Calculated properties

1. monoclinic ZrO2, Si–Ti complex (SiZr–TiZr), charge +1, spin 1/2, about C1 symmetry, nucleus: Zr with 7 O at 2.04 to 2.27 Å, 2.24 Å from the atom with the most spin: DD-PBE0 on HSE06 geometries (remark: a lower, rearranged state exists; the isotropic part lacks core polarization) axial ⁹¹Zr hyperfine coupling b (A∥ = a + 2b) 0.28 MHz
2. ordered Hf0.5Zr0.5O2 (space group Pc, no. 7), Sr–Y complex (SrHf–YHf), polar orthorhombic phase, Hf and Zr in alternate (001) planes, charge 0, spin 1/2, about C1 symmetry, nucleus: Zr with 7 O at 2.08 to 2.30 Å, 2.11 Å from the atom with the most spin: hybrid DFT (HSE06) (remark: a lower, rearranged state exists; the isotropic part lacks core polarization) axial ⁹¹Zr hyperfine coupling b (A∥ = a + 2b) 0.42 MHz
3. monoclinic HfO2 (space group P21/c), Zr on Hf's site next to a vacancy of O, charge -1, spin 1/2, on the O site with 4 Hf at a mean 2.20 Å, about C1 symmetry, nucleus: Zr with 6 O at 2.12 to 2.28 Å, part of the defect and with the most spin: r2SCAN on HSE06 geometries (remark: hardly checked against measurements for such a metal; the orbital term is left out, and may be large; the isotropic part lacks core polarization; in a test radical the isotropic part was over 25% off the all-electron value) axial ⁹¹Zr hyperfine coupling b (A∥ = a + 2b) -10.1 MHz
4. corundum (Al2O3), Cl–Zr complex (ClO–ZrAl), charge 0, spin 1, about C1 symmetry, nucleus: Zr with 5 O at 2.11 to 2.31 Å and 1 Cl at 2.35 Å, part of the defect and with the most spin: PBEsol on HSE06 geometries (remark: hardly checked against measurements for such a metal; the ground state is unsure; the orbital term is left out, and may be large; the isotropic part lacks core polarization) axial ⁹¹Zr hyperfine coupling b (A∥ = a + 2b) -10.7 MHz
5. zircon-type ZrSiO4, N–P complex (NO–PSi), charge -1, spin 1/2, about C1 symmetry, nucleus: Zr with 8 O at 2.20 to 2.32 Å, with the most spin: hybrid DFT (HSE06) (remark: hardly checked against measurements for such a metal; this charge is never the stable one; the orbital term is left out, and may be large; the isotropic part lacks core polarization) axial ⁹¹Zr hyperfine coupling b (A∥ = a + 2b) 27.4 MHz